First-principles data

CH3CH(CH3)OH* → CH3CH(CH2)OH* + H* on Cp-precovered Ru(0001) (1.9 Cp/nm²), 1.59 nm² cell / optB88-vdW//rev-vdW-DF2 (remark: the same calculation in rev-vdW-DF2 missed its lab check on clean surfaces' barriers; the clean surface's cell may differ in width) / ETS(covered) − ETS(clean), both relative to the gas phase 0.28 eV
the reaction SiH3Cl* → SiH2Cl* + H* on Si-terminated PtSi(011) (axes b < a < c) precovered with 6.3 Cl per nm², 1.58 nm² cell / RPBE//rev-vdW-DF2 (remark: the clean surface was searched harder than the layer; it binds differently on the clean surface) / ETS(covered) − ETS(clean), both relative to the gas phase 1.04 eV
conversion of surface-bound SiH(CH3)3 to surface-bound Si(CH3)3 and one H adatom on Ir(111) with acac preadsorbed at an areal density of 3.1 nm⁻², 1.61 nm² cell, acac: acetylacetonate / rev-vdW-DF2 (remark: this method missed its lab check on clean surfaces' barriers; the layer has a lower arrangement that the search missed; the barrier may be too high, as the path starts above the reactants' lowest state; the layer rearranges into a higher form than its reference, and a lower one may exist; the search may have missed a lower arrangement of the layer; the clean surface's value is doubtful; the clean surface's cell may differ in width) / ETS(covered) − ETS(clean), both relative to the gas phase 0.99 eV
the reaction Ti(C6H6)2* → Ti(C6H6)* + C6H6* on Si-terminated C54-TiSi2(111) precovered with 8.8 Si per nm², 1.82 nm² cell / r2SCAN+rVV10//rev-vdW-DF2 (remark: the same calculation in rev-vdW-DF2 missed its lab check on clean surfaces' barriers; the search may have missed a lower arrangement of the layer; DFT didn't follow the whole path; the clean surface's value is doubtful) / ETS(covered) − ETS(clean), both relative to the gas phase -0.90 eV
AlCl3* dissociation to AlCl2* and Cl* on the Al/Rh-terminated RhAl(110) surface at a preadsorbed F coverage of 11.9 nm⁻², 1.01 nm² cell / rev-vdW-DF2 (remark: this method missed its lab check on clean surfaces' barriers; the surface itself rearranges; counts from the reactant's rearranged layer; may include a further rebuilding of the surface; it binds differently on the clean surface) / ETS(covered) − ETS(clean), both relative to the gas phase 0.34 eV
HCOOH* → HCO* + OH* on (CH3)3CN/Mo(321) ((CH3)3CN precoverage = 3.0 nm⁻²), 1.67 nm² cell / r2SCAN+rVV10//rev-vdW-DF2 (remark: the same calculation in rev-vdW-DF2 missed its lab check on clean surfaces' barriers; the layer has a lower arrangement that the search missed; counts from the reactant's rearranged layer; the top may be too high, as its layer is in a higher form than the reactant's; the search may have missed a lower arrangement of the layer; the clean surface's cell may differ in width) / ETS(covered) − ETS(clean), both relative to the gas phase 0.52 eV
Si2H6* dissociation to SiH3SiH2* + H* over Si-precovered, Si-terminated Mo3Si(110) (8.9 adatoms/nm²), 1.35 nm² cell / r2SCAN+rVV10//rev-vdW-DF2 (remark: the same calculation in rev-vdW-DF2 missed its lab check on clean surfaces' barriers; it binds differently on the clean surface) / ETS(covered) − ETS(clean), both relative to the gas phase 1.46 eV
*SiH3N(CH3)2 decomposition to *N(CH3)2 + *SiH3 over the Si-terminated (10-12) facet of TaSi2 already covered by 17.7 Ta adatoms per nm², 1.53 nm² cell / rev-vdW-DF2 (remark: this method missed its lab check on clean surfaces' barriers; the layer has a lower arrangement that the search missed; the clean surface's value is doubtful; further bonds break past the saddle) / ETS(covered) − ETS(clean), both relative to the gas phase -2.03 eV
the reaction AlCl3* → AlCl2* + Cl* on Al-terminated Al3Ti(110) precovered with 8.6 CH3 per nm², 1.4 nm² cell / optB88-vdW//rev-vdW-DF2 (remark: the same calculation in rev-vdW-DF2 missed its lab check on clean surfaces' barriers; the layer has a lower arrangement that the search missed; the barrier may be far too high, as the path may not begin at the reactant's lowest pose; the surface itself rearranges; counts from the reactant's rearranged layer; the top may be too high, as its layer is in a higher form than the reactant's; the layer is metastable; only an estimate, as no saddle converged; it binds differently on the clean surface) / ETS(covered) − ETS(clean), both relative to the gas phase 3.31 eV
reaction Si2H6* → 2 SiH3* on Ni/Si-terminated NiSi(111) precovered with 0.6 iPr-dad per nm², 1.54 nm² cell, iPr-dad: 1,4-diisopropyl-1,4-diazabutadiene / RPBE//rev-vdW-DF2 (remark: the clean surface's value is doubtful; the clean surface's cell may differ in width) / ETS(covered) − ETS(clean), both relative to the gas phase 0.02 eV
the reaction Si2H6* → 2 SiH3* on Co/Si-terminated CoSi(100) precovered with 13.7 Si per nm², 1.17 nm² cell / optB88-vdW//rev-vdW-DF2 (remark: the same calculation in rev-vdW-DF2 missed its lab check on clean surfaces' barriers; it binds differently on the clean surface) / ETS(covered) − ETS(clean), both relative to the gas phase 2.13 eV
reaction NbF5* → NbF4* + F* on Si-terminated NbSi2(10-12) precovered with 6.5 CH3 per nm², 1.53 nm² cell / rev-vdW-DF2 (remark: this method missed its lab check on clean surfaces' barriers; the surface itself rearranges; the layer rearranges into a higher form than its reference, and a lower one may exist; may include a further rebuilding of the surface; only an estimate, as no saddle converged; it binds differently on the clean surface) / ETS(covered) − ETS(clean), both relative to the gas phase 1.31 eV
Co(CO)3(NO)* → Co(CO)2(NO)* + CO* step on Si-terminated CoSi2(111) already holding 5.4 CH3* per nm², 1.12 nm² cell / optB88-vdW//rev-vdW-DF2 (remark: the same calculation in rev-vdW-DF2 missed its lab check on clean surfaces' barriers; the surface itself rearranges; it binds differently on the clean surface; the clean surface's value is doubtful) / ETS(covered) − ETS(clean), both relative to the gas phase -0.63 eV